Within ωB97X-D3(BJ), the gas-phase reaction Ti(CH$_{3}$O)Cl$_{3}$ + CH$_{3}$OH → Ti(CH$_{3}$O)$_{2}$Cl$_{2}$ + HCl is found to have a Ti-Cl distance (reacting bond in the first reactant) of 2.18 Å, a Ti-Cl Mayer bond order (reacting bond in the first reactant) of 1.10, a Hirshfeld charge on the Ti in the first reactant of 0.48 e, a H-O distance (reacting bond in the second reactant) of 0.96 Å and a H-O Mayer bond order (reacting bond in the second reactant) of 0.98.